DFT results

With r²SCAN+rVV10, we obtain for Ca-doped tetragonal (P42/nmc) ZrO2 with Ca on 6.25% of cation sites and compensating vacancies on 3.12% of O sites (clamped to the polar phase's (111) plane at +2% biaxial strain, in its own lowest orientation, one quasi-random Zr30Ca2O62 cell) (remark: this method missed its lab check; the tetragonal cell is distorted, and is tetragonal only on average) an energy difference with respect to the film in the monoclinic phase of -48.0 meV per formula unit.

Calculations on Gd-doped tetragonal (P42/nmc) ZrO2 with Gd on 12.5% of cation sites and compensating vacancies on 3.12% of O sites (clamped to the polar phase's (001) plane at -2% biaxial strain, in its own lowest orientation, one quasi-random Zr28Gd4O62 cell) with r2SCAN meta-GGA (remark: the same calculation in r2SCAN+rVV10 missed its lab check; the tetragonal cell has distorted in this method) yield an energy difference with respect to the film in the monoclinic phase of -27.3 meV per formula unit.